{"formula": "(010)-oriented orthorhombic Nb₂AsP surface", "sg": "Imm2", "case": "film thickness 3.4 Å", "xc": "DFT (PBE)", "electron affinity [eV]": 4.89}
{"formula": "rhombohedral AlIn₃O₆", "sg": "R3", "case": "lead substituting for indium (Pb_{In}) (site 2 of 3), 1/12 substitution", "xc": "DFT (PBE)", "net spin moment of the cell [μB]": 0.924, "largest spin moment on one atom [μB]": 0.200}
{"formula": "trigonal Bi₂Mg₂Eu", "sg": "P-3m1", "xc": "PET-OMat-S (machine-learned potential)", "energy of formation [eV per atom]": -0.55}
{"formula": "cubic Pb₄SeS₃", "sg": "Pm-3m", "xc": "MACE-MPA-0 (machine-learned potential)", "remark": "doubtful: the cell and its end members may not have kept one structure", "energy of mixing from PbS and PbSe in the Fm-3m structure [meV/atom]": 6.198}